[r²SCAN] amorphous InGaZnO4 with a low mass density of 5.53 g cm⁻³, Zn atom (bonded to 4 O; 2.88 Å from the defect) at interstitial H (charge +1; as a hydroxyl; nearest metals Ga at 2.4 Å, In at 2.7 Å, Ga at 2.8 Å, Zn at 2.9 Å and Ga at 2.9 Å) (remark: such values missed their lab check; a learned potential made the glass): QCC C_Q for Zn-67 = -11.6 MHz, ηQ = 0.50